At the mBEEF level, YAlB2O6 [#148] shows a volume per atom of 9.8 Å³/atom.